Be1 S5 Sr2 Zr1 (Cmc21, no. 36) by r²SCAN => electron density-of-states effective mass 0.93 m0, effective density of states in the conduction band at 300 K 2.2e+19 cm^-3, ΔE to next CB 0.20 eV, hole effective mass 1.5 m0, effective hole mass for density of states calculations 2.0 m0, effective DOS Nv (T = 300 K) 7.3e+19 cm^-3
As3 Cu1 Na3 (C2/m, no. 12) by r²SCAN => mean interband ε″ (800–2500 nm) 6.1
manganese tetrafluoride (P21/c, no. 14) by r2SCAN+U+rVV10 => bulk modulus 28 GPa
LaCe3O4Br4 (Amm2) by r2SCAN+rVV10 shifted to the HSE06 gap => long-wavelength refractive index 1.96, high-frequency relative permittivity 3.83, index of refraction n for 589 nm light 1.99, long-wavelength birefringence 0.040, birefringence at 589 nm 0.042, V-number 46
MnTiTaO6 (P42nm) by r2SCAN+U => asymptotic Curie temperature -41 K
Y4P3 (R-3m) by r2SCAN+rVV10 => mean interband ε″ (800–2500 nm) 19
Er2 Mg3 Ru1 (P4/mmm, no. 123) by r²SCAN => ⟨q_Bader⟩(Er) 1.20 e, ⟨q_Bader⟩(Mg) -0.14 e, ⟨q_Bader⟩(Ru) -1.99 e
Cr1 Hf1 Si1 (P-62m, no. 189) by r²SCAN => imaginary part of the dielectric constant due to interband transitions at 0.5 eV 46, imaginary part of the dielectric constant due to interband transitions at 0.75 eV 32, imaginary part of the dielectric constant due to interband transitions at 1 eV 24, imaginary part of the dielectric constant due to interband transitions at 1.25 eV 20, imaginary part of the dielectric constant due to interband transitions at 1.5 eV 24, imaginary part of the dielectric constant due to interband transitions at 2 eV 24
Sc1 Ti2 V1 (P4/mmm, no. 123) by r²SCAN => Sc 3d PDOS at EF (states/eV/Sc atom) 0.53, Ti 3d PDOS at EF (states/eV/Ti atom) 0.77, V 3d PDOS at EF (states/eV/V atom) 0.54
Nb2 Pt9 Sc1 (P4/mmm, no. 123) by r²SCAN => L* (CIELAB colour) 81, a* coordinate in CIELAB color space 0.00, b* value -2, CIELAB chroma C* 2
Am1 Ce1 O6 Ra2 (Fm-3m, no. 225) by r²SCAN => Am-projected spin moment magnitude from a calculation with spin-orbit coupling 4.33 μ_B
Ge6 La11 Ni4 (C2/m, no. 12) by r²SCAN => E_form -0.7 eV/atom